Calculated properties

Within PET-OMat-S (machine-learned potential), Ba_Sr in Zn₄Y₃Sr in P4/mmm (1 in 4) is found to have a ΔE_sub of 0.5 eV.

Within HSE06, Pb_Ga (3-fold site) in Ga₅InSr₃Ba₂ in P6̄m2 (1 in 20) (remark: doubtful: it includes the strain energy of another functional's geometry) is found to have a ΔE_sub of 0.0 eV.

Hg substituting for Al in Ta2AlC MAX phase in P63/mmc (1 in 8) was studied in r2SCAN+SOC, where its ΔE_sub equals 1.0 eV.

Ga_Hg in Zn₂HgSSe₂ in P3m1 (1 in 4) was studied in AM05 (remark: doubtful: it includes the strain energy of another functional's geometry), where its ΔE_sub equals -0.3 eV.

Se_As in Ga₃InP₃As in R3m (1 in 4) was studied in MACE-MPA-0 (machine-learned potential), where its ΔE_sub equals -0.5 eV.

Within r2SCAN+D3(BJ)-ATM, Sc substituting for Hf in HfGeO4 in P4/nbm (1 in 8) (remark: doubtful: it includes the strain energy of another functional's geometry) is found to have a ΔE_sub of 2.8 eV.

Ge substituting for In (6-fold site) in Ni2AgIn in P-3m1 (1 in 9) was studied in r²SCAN, where its ΔE_sub equals -0.4 eV.

Zr substituting for V in V2AlC MAX phase in P63/mmc (1 in 16) was studied in HSE06, where its ΔE_sub equals 0.6 eV.

Cu_Mg (next to 4 Ir, 4 Mg and 3 Si) in ZnIr₂Mg₃Si₂ in P3m1 (1 in 12) was studied in r²SCAN, where its ΔE_sub equals 0.7 eV.

Within LDA, Ge_Al in AlLuO₃ in Imma (1 in 8) (remark: doubtful: it includes the strain energy of another functional's geometry) is found to have a ΔE_sub of 6.9 eV.

P_Se (site 2 of 5) in Zn₂Cd₄Se₅Te in P3m1 (1 in 15) was studied in vdW-DF-C09 (remark: doubtful: it includes the strain energy of another functional's geometry), where its ΔE_sub equals 1.5 eV.

Cd substituting for In (site 2 of 3) in Ba2AgZn3In4 in C222 (1 in 12) was studied in PBEsol, where its ΔE_sub equals 0.2 eV.

Y_Ba (next to 5 Ba and 4 Ga) in GaAuBa₄ in P4/mmm (1 in 16) was studied in SOGGA11 (remark: doubtful: it includes the strain energy of another functional's geometry), where its ΔE_sub equals 0.2 eV.

Within PBEsol, Sr substituting for K (9-fold site) in K3Ni2F7 in I4/mmm (1 in 6) (remark: not the ground state) is found to have a ΔE_sub of -2.1 eV.

Y_Ta in wolframite-type TaGaO₄ (1 in 4) was studied in PBEsol, where its ΔE_sub equals 3.8 eV.

Within PBEsol, W_Mo in RuMoNb₂ in Fm3̄m (1 in 8) is found to have a ΔE_sub of 0.3 eV.